Computed values

Within PBEsol, KLiNb2O6 in R32 (at 8 GPa) is found to have a change in volume of -5.288 %.
Within PBEsol, Cd₂SSe in P3m1 (at 1 GPa) is found to have a change in volume of -1.674 %.
Within r²SCAN, N₆NbTi₂W₃ in P3m1 (at 5 GPa) is found to have a change in volume of -1.401 %.
B4 magnesium oxide (at 6 GPa) was studied in PBEsol, where its change in volume equals -10.33 %.
Sc2TaNbSe6 in R3 (at 1 GPa) was studied in PBE, where its change in volume equals -1.671 %.
NbSbTe₄ in P6̄m2 (at 4 GPa) was studied in PBE+D3(BJ), where its change in volume equals -9.098 %.
Hf2Ti2AlN3 in P-3m1 (at 8 GPa) was studied in PBEsol, where its change in volume equals -3.519 %.
AlInO₆Sc₂ in R3 (at 2 GPa) was studied in r²SCAN, where its change in volume equals -1.000 %.
AgSbOTe in P3m1 (at 6 GPa) was studied in PBE+D3(BJ), where its change in volume equals -11.23 %.
Hf₂SSe₂Te in P3m1 (at 1 GPa) was studied in PBE+D3(BJ), where its change in volume equals -2.665 %.
Within rev-vdW-DF2, GeSi2C2 in R3m (at 4.5 GPa) is found to have a change in volume of -5.176 %.
BaO₆PbTi₂ in P4/mmm (at 5 GPa) was studied in PBEsol, where its change in volume equals -2.521 %.